DFT results

Pd4Ni4Pt (I4/mmm) by r2SCAN => lattice constant a 8.073 Å, lattice constant c 3.654 Å, density 11.93 g/cm³, mean distance to the nearest neighbour 2.610 Å
Y4Au4SiGe3 (Cm), +2.4% isotropic strain within the (010) plane by PBEsol => density of states within about 0.4 eV of the Fermi level 0.404 states/eV per atom, energy relative to the unstrained cell 10.82 meV/atom, mean in-plane stress, positive in tension 3.442 GPa
WIr5 (Amm2), +1.2% isotropic strain within the (100) plane by PBEsol => density of states within about 0.2 eV of the Fermi level 0.783 states/eV per atom, energy relative to the unstrained cell 8.740 meV/atom, mean in-plane stress, positive in tension 8.138 GPa
CrSn4C5 (P3m1) by r2SCAN+rVV10 => volume 15.1 Å³ per atom
Ca2PdAu3In2 (P3m1) by WC => density of states within about 0.2 eV of the Fermi level 0.479 states/eV per atom
InGa6Sb5As2 (R3m) by PBEsol => energy of formation -0.15 eV per atom
Tl3ClBr2 (P-3m1) by PBEsol => elastic constant C33 25.51 GPa, elastic constant C44 14.76 GPa, Poisson's ratio (Hill average) 0.347, longitudinal speed of sound in a polycrystal 2.191 km/s, transverse speed of sound in a polycrystal 1.060 km/s, elastic Debye temperature 109.4 K
Bi2SbS4 (Imma) by optB86b-vdW (remark: doubtful: it includes the strain energy of another functional's geometry) => energy of formation -0.36 eV per atom
TaNb2Cu2Al7 (Cm) by WC (remark: doubtful: it includes the strain energy of another functional's geometry) => energy of formation -0.23 eV per atom
EuSrTi2O6 (I-42m), -1.5% biaxial strain in the (001) plane by PBEsol => volume 11.5 Å³ per atom
BaSrSnO4 (Cmcm) by r2SCAN (remark: doubtful) => hole mass (harmonic mean over directions) 1.485 m_e
Ca3In2O6 (I4/mmm), at 12 gigapascals by LDA => volume 12.8 Å³ per atom
β-TaNO, [001], [010] shear strain component = +2.25% by r2SCAN0 => calculated band gap 4.20 eV [measured: unstrained TaNO (P21/c): band gap = 2.5 eV]
Sr5Ge3O8 (I4mm) by LDA => calculated band gap 1.44 eV
BaAl2SnO6 (P4/mmm) by SevenNet-0 (machine-learned potential) => bulk modulus 171 GPa
C12H10Br2CdN2O4 (P-1), on the lattice of C12H10Cl2CdN2O4 by LDA => calculated band gap 1.84 eV
LiNaPb2Cl6 (R3), R3-ordered, unlike-pair fraction 100% by r2SCAN => lattice constant a 7.065 Å, lattice constant c 18.33 Å, density 4.130 g/cm³, mean distance to the nearest neighbour 2.659 Å
NbMoCr2N2 (P4mm) by SevenNet-l3i5 (machine-learned potential) => bulk modulus 189 GPa
CsErCdTe3 (Cmcm), under uniaxial strain of -0.75% in the [001] direction by HSE06 => largest spin moment on one atom 3.004 μB
In2BrI, 2D form by HSEsol => calculated band gap 1.25 eV
Ti3NbCN2 (Imm2), on the lattice of Hf3NbCN2 by MS-B86bl => density of states within about 0.2 eV of the Fermi level 0.591 states/eV per atom
U3Si (I4/mmm) by r2SCAN => density of states within about 0.2 eV of the Fermi level 1.860 states/eV per atom, energy relative to the Pm-3m structure -33.96 meV/atom
K2HfHF5 (Amm2) by optB88-vdW => calculated smallest direct gap 5.269 eV
Cu2HgSnSeTe3 (Cm) by PBEsol => volume 28.1 Å³ per atom